First-principles data

* amorphous InGaZnO4 of low density (4.75 g/cm³), In atom (with a share of the trapped electrons; neighbours O at 2.09, 2.11, 2.22 and 2.33 Å; nearest metal In at 2.86 Å; 2.14 Å from the defect) at an O vacancy (charge 0; the missing O was bonded to 3 In; nearest metals In at 1.9 Å, In at 2.1 Å, In at 2.4 Å, Ga at 3.3 Å and Ga at 3.6 Å): r2SCAN meta-GGA (remark: not checked against measurements; a learned potential made the glass; with the core hole its sign may differ) initial-state In 1s binding-energy shift (relative to its element's mean in the defect-free film) 0.42 eV, initial-state In 1s binding-energy shift (relative to the same atom without the defect) 0.61 eV